With r²SCAN+rVV10, we obtain for BaLa₂S₄ in No. 63 a distance to the next valence band of 0.04 eV.
With r²SCAN, we obtain for La₂Pd₆Al in No. 166 a mean Bader charge (La) of 1.59 e, a mean Bader charge (Pd) of -0.83 e and a mean Bader charge (Al) of 1.79 e.
Calculations on YMgBi₂ in No. 129 with r²SCAN+rVV10 yield a reflectance (450 nm) of 50 %, a reflectance (550 nm) of 49 %, a reflectance (633 nm) of 50 % and a reflectance (650 nm) of 50 %.
With r²SCAN+U+rVV10, we obtain for MnGa₂Br₆Cl₂ in No. 12 an electron effective mass of 0.59 electron masses.